First-principles data

Within PBEsol, cubic GaNiPdTi (space group F-43m) is found to have a single-crystal elastic constant C44 of 73.83 GPa and a Poisson's ratio (Hill) of 0.419.
Within r2SCAN, Sr8Bi3SbO2 (space group Amm2) is found to have a ΔE_f of -1.75 eV/atom.
Within LDA, tetragonal Ba₃CaSe₄ (space group P4/mmm) is found to have a calculated largest gap near E_F of 2.082 eV and a calculated E_LUMO − E_HOMO of 2.082 eV.
Within PBEsol, Ba_Ca (next to 8 Ge and 4 Pt) in hexagonal Ca₂Ge₃Pt (space group P6/mmm) (1 in 8) is found to have a density of states within about 0.4 eV of the Fermi energy of 0.283 states/eV per atom.
a (010)-oriented monoclinic cadmium metastannate surface (space group P2₁/m) (8.1 Å film) was studied in HSEsol (remark: doubtful: it includes the strain energy of another functional's geometry), where its surface energy σ equals 1.25 J m⁻².
Neutral Kᵢ in monoclinic Au₂CsK₃Sb₂ (space group Pm) (32-atom cell, from the pure elements) was studied in PBEsol (remark: doubtful), where its formation energy equals 1.11 eV.
Neutral Pt_Zn (site 3 of 3) in monoclinic PtZn₃ (space group C2/m) (32-atom cell, Pt-rich) was studied in PBEsol, where its formation energy equals -0.99 eV.
PbFCl-type yttrium oxychloride was studied in HSE06@PBE, where its calculated largest gap near E_F equals 6.652 eV and its calculated E_LUMO − E_HOMO equals 6.652 eV.
Within HSE12, a slab cut parallel to the (110) plane of Cd₂Sr (about 11 Å thick, with Zn for the outermost Cd) is found to have a vacuum work function of 3.14 eV.
Within r2SCAN, monoclinic MoS₅Se₃Ti₂Zr (space group Cm) is found to have a density of states within about 0.4 eV of the Fermi energy of 0.304 states/eV per atom, a near-E_F spin polarization of 66.24 % and a maximum site-projected spin moment of 1.401 μB.
Within optB88-vdW, tetragonal AlCuNi₂ (space group I-4m2) is found to have a density of states within about 0.2 eV of the Fermi energy of 0.509 states/eV per atom and an avg. Fermi velocity v_F of 4.802 10⁵ m/s.
monoclinic Pt₂SSe₂Te (space group Cm) was studied in r2SCAN+D3(BJ), where its density of states within about 0.4 eV of the Fermi energy equals 0.192 states/eV per atom.
a (11-20)-oriented rhombohedral CuIn₄Pt₂ surface (space group R-3m) (10.7 Å film) was studied in MS0, where its vacuum work function equals 4.35 eV.
A neutral O vacancy (next to 1 Ge, 1 Ti and 1 Zr) in Zr2TiGeO8 (space group C2/m) (36-atom cell) was studied in r2SCAN, where its calculated largest gap near E_F equals 1.397 eV and its calculated E_LUMO − E_HOMO equals 1.397 eV.
Within r2SCAN, orthorhombic Ge₄Rh₅Sr₂ (space group Fmmm) is found to have a density of states within about 0.4 eV of the Fermi energy of 0.378 states/eV per atom.
Within PET-OMat-S (machine-learned potential), tetragonal Al₂CuNiRu (space group I4mm) is found to have an arithmetic mean of the Voigt and Reuss shear moduli of 70.55 GPa, an isotropic Young's modulus in the Voigt–Reuss–Hill (VRH) scheme of 184.8 GPa, a single-crystal elastic constant C11 of 215.9 GPa, a single-crystal elastic constant C12 of 139.1 GPa, a single-crystal elastic constant C13 of 133.8 GPa and a single-crystal elastic constant C33 of 213.7 GPa.
Within BEEF-vdW, a neutral Mo interstitial in Sr4MoAlO8 (space group Cmmm) (28-atom cell, from the pure elements) (remark: doubtful: it includes the strain energy of another functional's geometry) is found to have a formation energy of 8.91 eV.
Within SG4, vanadium replacing Ta in monoclinic Si₈Ta₂TiZr (space group C2) (1 in 6) (remark: doubtful: it includes the strain energy of another functional's geometry) is found to have a substitution energy E_sub of 0.08 eV.
Within r2SCAN, AlPtPd2 (space group C2/m) is found to have a calculated E_gap of 0.00 eV.
Within PBEsol, orthorhombic AgGaSeTe (space group I2₁2₁2₁) is found to have a mixing enthalpy with respect to P-4m2 AgGaTe₂ and P-4m2 AgGaSe₂ of 7.182 meV per atom.
Within r2SCAN+D3(BJ)-ATM, neutral Cu_Si in tetragonal Cu₂LuSi₂ (space group I4/mmm) (25-atom cell) is found to have a density of states within about 0.4 eV of the Fermi energy of 0.267 states/eV per atom.
Cd_Zn in orthorhombic AsSbSnZn (space group I2₁2₁2₁) (1 in 10) was studied in TPSSh (remark: doubtful), where its calculated largest gap near E_F equals 0.314 eV and its calculated E_LUMO − E_HOMO equals 0.314 eV.
Within MS1, a 2D sheet of trigonal arsenic triselenide (space group P-3m1) (2 layers) is found to have a hole eff. mass (directional harmonic avg.) of 0.606 mₑ.
The (100) surface of VWRu (space group P4/nmm) (4.5 Å film) was studied in MGGAC (remark: doubtful), where its net spin moment equals 0.27 Bohr magnetons per atom.
orthorhombic Ge₂Rh₅Si (space group Pmc2₁) was studied in r2SCAN, where its mean interatomic distance between germanium and its 6 nearest neighbouring atoms equals 2.470 angstrom.
Al substituting for In in Yb2InGe2 (space group P4/mbm) (1 in 6) was studied in r2SCAN, where its a equals 7.202 angstrom, its unit-cell edge length c equals 4.307 angstrom, its average distance from the dopant site to its 4 nearest neighbors equals 2.763 angstrom and its change in average atomic volume equals -1.219 %.
Within r2SCAN+SOC, orthorhombic CaGa₂Pt (space group Cmcm) is found to have a density of states within about 0.2 eV of the Fermi energy of 0.386 states/eV per atom.
Within r2SCAN+D3(BJ)-ATM+SOC, a (101)-oriented tetragonal Ga₄HfV₂ surface (space group I4/mmm) (12.0 Å film) (remark: doubtful: it includes the strain energy of another functional's geometry) is found to have a surface energy σ of 1.85 J m⁻².
Within r2SCAN, Pd_Ag in tetragonal AgLa₄Mg₃ (space group P4/mmm) (1 in 4) is found to have a density of states within about 0.4 eV of the Fermi energy of 0.947 states/eV per atom.
a (001)-oriented tetragonal Pd₄Sb₂Y surface (space group P4₂/mnm) (4.3 Å film) was studied in r2SCAN, where its average nearest-neighbour interatomic distance equals 2.639 angstrom, its film thickness (nucleus to nucleus) equals 3.085 angstrom and its minimum atomic pair distance r_min equals 2.600 angstrom.
Sr_V in tetragonal lanthanum vanadate (1 in 6) was studied in r2SCAN+D3(BJ), where its total spin moment per cell equals 3 μB and its maximum site-projected spin moment equals 0.912 μB.
Pb_Si (site 1 of 8) in rhombohedral CGeSi₈ (space group R3m) (1 in 32) was studied in PET-OMat-S (machine-learned potential), where its substitution energy E_sub equals 1.91 eV.